Simulation summary

An inhibitor layer of 2,2,6,6-tetramethyl-3,5-heptanedione (enol) (bound by Hthd → C11H19O2* + ½ H2) on bare W(110) surface (A = 1.48 nm² per cell) was studied in r2SCAN+rVV10 (remark: this method missed its lab check on layers' densities and losses; this form may be reached only by further steps), where its reaction energy per added molecule (from 0 to 0.7 per nm²) equals -3.69 eV, its reaction energy per added molecule (from 0.7 to 1.3 per nm²) equals -3.73 eV and its reaction energy per added molecule (from 1.3 to 2 per nm²) equals -0.76 eV.
An ordered monolayer of the phosphonic acid C11H23O3P (R-PO(OH)2 → RPO3H* + H*, R = undec-10-enyl, H* on a surface anion) on bare (0001)-oriented α-Al2O3 substrate was studied in BEEF-vdW on rev-vdW-DF2 geometries (remark: not checked against measurements; a small difference, which magnifies errors; at one density or more, protons moved, so the layer isn't quite the equation's product; at one density or more, includes a rearrangement of the surface), where its reaction energy per added molecule (on going from 2.56 to 3.41 per nm², negative if favourable) equals -2.3 eV and its reaction energy per added molecule (on going from 3.41 to 5.11 per nm², negative if favourable) equals -2.0 eV.
An ordered monolayer of the phosphonic acid C4H11O3P (R-PO(OH)2 → RPO3H* + H*, R = butyl, H* on a surface anion) on bare m-HfO2(001) surface was studied in r2SCAN+rVV10 on rev-vdW-DF2 geometries (remark: not checked against measurements; a small difference, which magnifies errors; at one density or more, includes a rearrangement of the surface; at one density or more, protons moved, so the layer isn't quite the equation's product), where its reaction energy per added molecule (on going from 2.53 to 3.79 per nm², negative if favourable) equals -3.0 eV.
Within r2SCAN+rVV10, an inhibitor layer of 1-octanethiol (bound by OctSH → C8H17S* + ½ H2) on bare Ru(0001) surface (A = 1.57 nm² per cell) (remark: this method missed its lab check on layers' densities and losses) is found to have a reaction energy per added molecule (from 3.8 to 4.4 per nm²) of -2.86 eV, a reaction energy per added molecule (from 4.4 to 5.1 per nm²) of -2.19 eV, a reaction energy per added molecule (from 5.1 to 5.7 per nm²) of -2.35 eV and a reaction energy per added molecule (from 5.7 to 6.3 per nm²) of 0.11 eV.
Within r2SCAN+rVV10, an inhibitor layer of octylphosphonic acid (bound by OctPO3H2 + OH* → PC8H18O3* + H2O) on a-SiO2 with a surface OH coverage of 4.1 per nm² (A = 1.45 nm² per cell) (remark: this method missed its lab check on layers' densities and losses; one patch of a glass that a learned potential made; the slab has a lower form) is found to have a reaction energy per added molecule (from 0 to 0.7 per nm²) of -1.18 eV, a reaction energy per added molecule (from 0.7 to 1.4 per nm²) of -1.00 eV, a reaction energy per added molecule (from 1.4 to 2.1 per nm²) of -0.71 eV, a reaction energy per added molecule (from 2.1 to 2.8 per nm²) of -0.90 eV, a reaction energy per added molecule (from 2.8 to 3.4 per nm²) of -0.40 eV and a reaction energy per added molecule (from 3.4 to 4.1 per nm²) of -0.85 eV.
An inhibitor layer of 1,2,4-triazole (bound by triazole → C2H2N3* + ½ H2) on bare Cu(111) (1.48 nm² cell) was studied in RPBE//r2SCAN+rVV10 (remark: r2SCAN+rVV10 missed its lab check on layers' densities and losses), where its reaction energy per added molecule (from 0 to 0.7 per nm²) equals 0.11 eV, its reaction energy per added molecule (from 0.7 to 1.3 per nm²) equals 0.32 eV, its reaction energy per added molecule (from 1.3 to 2 per nm²) equals 0.32 eV, its reaction energy per added molecule (from 2 to 2.7 per nm²) equals 0.30 eV, its reaction energy per added molecule (from 2.7 to 3.4 per nm²) equals 0.21 eV and its reaction energy per added molecule (from 3.4 to 4 per nm²) equals 0.29 eV.
An inhibitor layer of thiophene (bound by thiophene → C4H3S* + ½ H2) on clean TiN(100) surface (A = 1.78 nm² per cell) was studied in rev-vdW-DF2//r2SCAN+rVV10 (remark: r2SCAN+rVV10 missed its lab check on layers' densities and losses; its electronic state is in doubt; this layer may not form), where its reaction energy per added molecule (from 3.4 to 3.9 per nm²) equals -0.16 eV and its reaction energy per added molecule (from 3.9 to 4.5 per nm²) equals 0.33 eV.
Within optB88-vdW//r2SCAN+rVV10, an inhibitor layer of 1-octanethiol (bound by OctSH → C8H17S* + ½ H2) on bare Mo(110) surface (A = 1.54 nm² per cell) (remark: r2SCAN+rVV10 missed its lab check on layers' densities and losses) is found to have a reaction energy per added molecule (from 3.9 to 4.6 per nm²) of -2.69 eV, a reaction energy per added molecule (from 4.6 to 5.2 per nm²) of -2.70 eV, a reaction energy per added molecule (from 5.2 to 5.9 per nm²) of -3.25 eV and a reaction energy per added molecule (from 5.9 to 6.5 per nm²) of 0.51 eV.